hybrid DFT (HSE06) gives a titanium dopant on a gallium site in gallium arsenide (charge 0, spin 1/2, about D2d symmetry, nucleus: As with 4 Ga at 2.45 to 2.46 Å, 6.18 Å from the atom with the most spin, mean of 4 alike) (remark: the isotropic part lacks core polarization; in a test radical the isotropic part was over 25% off the all-electron value) a ⁷⁵As isotropic hyperfine coupling constant a_iso of -2.30 MHz and an axial hyperfine interaction parameter b for ⁷⁵As (where A∥ = a + 2b) of -0.75 MHz.